[DFT (PBEsol)] shandite Co3Sn2Se2 (R-3m), neutral Se vacancy, 28-atom cell, from the pure elements: formation energy E_f = 2.19 eV
[DFT (PBEsol)] Al2 Na2 S1 Se3 (C2, #5), Sb_S, on 1 of 6 sublattice sites: ΔE_sub = 3.26 eV
[DFT (PBEsol)] La1 Pd2 Zn2 (Fmmm, #69): density of electronic states g(E) within roughly 0.4 eV on either side of the Fermi level = 0.482 states/eV per atom, Voigt–Reuss–Hill shear modulus = 16.67 GPa, Hill-averaged Young's modulus = 47.40 GPa, Poisson's ratio (Voigt–Reuss–Hill average) = 0.421, polycrystalline longitudinal elastic wave velocity vl = 3.802 km/s, transverse wave speed cT in a polycrystalline solid = 1.401 km/s
[r2SCAN meta-GGA] A15 Mo3Al, Fe_Mo, dopant: Fe, 16.7%: density of electronic states g(E) within roughly 0.4 eV on either side of the Fermi level = 0.611 states/eV per atom
[HSE06 hybrid DFT] Ca2Pd3AuSi4 (P-4m2), neutral Ca vacancy, 40-atom cell: density of electronic states g(E) within roughly 0.4 eV on either side of the Fermi level = 0.397 states/eV per atom
[DFT-LDA] C3 La4 Se3 Y2 (C2/m, #12): calculated band gap Eg = 0.00 eV
[PET-OMat-S (machine-learned potential)] Bi3 Cu4 Ge2 Hf4 Sb1 Si2 (Fmm2, #42): mean atomic volume = 19.3 Å^3/atom
[MACE-MPA-0 (machine-learned potential)] Hf1 In1 Mg2 (P4/mmm, #123), V_Mg⁰, vs. pure elements, 32 atoms/cell: formation energy E_f = 1.35 eV
[PET-MAD-S 1.6 (machine-learned potential)] Al16 Rh7 Ti6 (Fm-3m, #225), V_Al⁰ (9-fold site), vs. pure elements, 29 atoms/cell: formation energy E_f = 2.60 eV
[DFT (PBEsol)] Au1 Ca3 Ge2 In3 (P31m, #157), V_Ge⁰, calculated in a cell of 27 atoms: density of electronic states g(E) within roughly 0.4 eV on either side of the Fermi level = 0.274 states/eV per atom
[r2SCAN meta-GGA] Ca1 Pt2 Y1 (P4/mmm, #123), Pt_Y⁰, vs. pure elements, 32 atoms/cell: formation energy E_f = 2.65 eV
[r2SCAN+SOC] Au1 Ga1 Zr1 (P63mc, #186), (11-20) surface plane, t_film = 8.7 Å: density of electronic states g(E) within roughly 0.2 eV on either side of the Fermi level = 0.709 states/eV per atom
[r2SCAN meta-GGA] Ni4 W1 (C2/m, #12), Au_Ni, on 1 of 24 sublattice sites: density of electronic states g(E) within roughly 0.4 eV on either side of the Fermi level = 0.925 states/eV per atom
[r2SCAN meta-GGA] Cl6 Fr2 Na1 Tl1 (Fm-3m, #225), Tl_Fr⁰, calculated in a cell of 40 atoms: average outward breathing displacement of the defect's nearest neighbours = -0.061 Å, largest host-atom relaxation distance = 0.062 Å
[DFT-LDA] Mo3 N1 Ni2 (P4132, #213) (remark: doubtful: it includes the strain energy of another functional's geometry): formation enthalpy = -0.41 eV per atom
[mBEEF] Ir2PdSi2 (P4/mbm), (100) surface, 17.5 Å film: density of electronic states g(E) within roughly 0.2 eV on either side of the Fermi level = 0.407 states/eV per atom